Within r2SCAN, nitrogen substituting for oxygen in amorphous InGaZnO4 with a low density of 4.75 g/cm³ (in place of an O atom that had three In nearest neighbors at 2.11, 2.14 and 2.26 Å) (remark: a learned potential made the glass; not checked against measurements, and a related check on crystals missed; a single hole may be bound too weakly; one site in one model) is found to have a correlation energy U of 0.42 eV.

Within HSE06, molecular O2 at an interstitial site in a-Ga-Zn-O (Ga:Zn atomic ratio 1:1) (at a void-edge site hosting molecular O2 (S = 1) at q = 0, one O coordinated to Zn at 2.39 Å and the other to no metal) (remark: a learned potential made the glass; not checked against measurements, and a related check on crystals missed; one site in one model) is found to have a correlation energy U of 0.68 eV.

an O vacancy near the interface of SiO2 on 4H-SiC(11-20) (4.0 Å into the amorphous SiO2 from interface 2, at a site bonded to 2 Si) was studied in r2SCAN (remark: one site in one model; not converged with the cell's size; the same calculation in HSE06 missed its lab check), where its effective Hubbard correlation energy U of the defect at charge +1 equals -0.63 eV.

Within HISS, a Si dangling bond back-bonded to three O atoms near the SiO2/Si(111) interface (4.8 Å into the a-SiO2 from interface 2) (remark: one site in one model; the same calculation in HSE06 missed its lab check) is found to have an effective Hubbard correlation energy U of the defect at charge 0 of 2.20 eV.

Within HSE06 (relaxed in HSE06), the nitrogen-on-oxygen substitutional defect in amorphous indium-gallium-zinc oxide (In:Ga:Zn molar ratio of 4:2:3) (where the host O had one 1.90 Å bond to Zn and two bonds to In of 2.05 and 2.19 Å) (remark: a learned potential made the glass; not checked against measurements, and a related check on crystals missed; one site in one model; may include the glass's own relaxation) is found to have a correlation energy U of -0.23 eV.

Within r2SCAN, O interstitial in amorphous In-Ga-Zn-O (In:Ga:Zn = 1:2:1) (site with a peroxide configuration at q = 0, O–Ga = 1.87 Å and O–Zn = 2.22 Å on one O, O–Zn = 1.96 Å and O–In = 2.15 Å on the other) (remark: a learned potential made the glass; not checked against measurements, and a related check on crystals missed; a single hole may be bound too weakly; one site in one model) is found to have a correlation energy U of -0.54 eV.

Within HISS, interstitial O atom in the vicinity of the a-Al2O3/a-InGa3Zn2O8 interface (1.2 Å into the amorphous Al2O3 from interface 2, bonded to 1 Ga + 1 O + 1 Zn at charge +2, bonded to 2 Al + 1 Zn at charge -2) (remark: one site in one model; not converged with the cell's size; its depth differs with its charge; the same calculation in HSE06 missed its lab check) is found to have an effective Hubbard correlation energy U of the defect at charge +1 of 0.01 eV and an effective Hubbard correlation energy U of the defect at charge 0 of 2.38 eV.

O interstitial in amorphous In-Ga-Zn-O (In:Ga:Zn = 10:1:1) (peroxo site, q = 0 geometry: d(O–Zn) = 2.00 Å, d(O–In) = 2.14 Å, d(O′–In) = 2.17 and 2.41 Å) was studied in HSE06 (relaxed in HSE06) (remark: a learned potential made the glass; not checked against measurements, and a related check on crystals missed; one site in one model; a lower form of another sort isn't counted), where its correlation energy U equals -0.69 eV.

O interstitial in amorphous In-Ga-O (In:Ga = 1:1) (at a site where it rests at charge 0 as a peroxide ion, with O bonded to Ga at 1.96 Å, Ga at 2.01 Å, and O bonded to Ga at 1.89 Å) was studied in HISS (remark: a learned potential made the glass; not checked against measurements, and a related check on crystals missed; a single hole may be bound too weakly; one site in one model), where its correlation energy U equals -0.63 eV.

an O dangling bond (backed by one Hf) near the interface of amorphous HfO2 on monolayer WS2 (2.0 Å into the amorphous HfO2 from interface 1) was studied in HISS (remark: one site in one model; the same calculation in HSE06 missed its lab check), where its effective Hubbard correlation energy U of the defect at charge 0 equals 0.00 eV.

Within r2SCAN, interstitial H near the interface of Al2O3 on As-terminated In0.5Ga0.5As(001) (interface 2: Al2O3/bottom In0.5Ga0.5As(001) face, termination: As, depth into In0.5Ga0.5As: 1.6 Å, bonded neighbors: 1 As (charge +1), 1 As (charge -1)) (remark: one site in one model; its depth differs with its charge; the same calculation in HSE06 missed its lab check) is found to have an effective Hubbard correlation energy U of the defect at charge 0 of -0.13 eV.

a self-trapped-hole peroxide center with net charge +2 in amorphous In-Zn mixed oxide ([In]:[Zn] = 1:5) (on atoms up to a few Å from an O site at the VB top, whose original bonds to Zn measured 1.93, 1.94, 1.97 and 2.49 Å) was studied in r2SCAN (remark: a learned potential made the glass; not checked against measurements, and a related check on crystals missed; a single hole may be bound too weakly; one site in one model; the holes would rather be in the valence band), where its correlation energy U equals 0.24 eV.